Calculated properties

With r2SCAN+rVV10, we obtain for a C atom (in C2H6N; bonded to 3 H and N; one of 2 alike) of the adsorbed product of the step Sn(NMe2)4 → Sn(NMe2)3* + NMe2* on HfO2(-111) (monoclinic, clean surface) (surface concentration Γ = 0.76 nm⁻²) (remark: the product may have lower forms) a minimum C–H bond length of 1.09 Å, a maximum bond distance r_max(C–H) of 1.10 Å, a r(C-N) of 1.45 Å and a height along the surface normal, measured from the adsorbate-free slab's topmost heavy atom of 2.1 Å.